Simulation summary

According to r2SCAN+rVV10, InCl3(ads) on a-Al2O3, OH site density 7.2 /nm² (undissociated, 0.90 molecules/nm²) (remark: one small patch, and a learned potential made the glass; the surface is metastable, as it has a lower form; a bond of the surface opens) has a shortest bond from adsorbate In to surface O of 2.19 Å, a shortest bond from adsorbate Cl to surface Al of 2.31 Å and a largest change in In-Cl bond length on adsorption of 0.363 Å.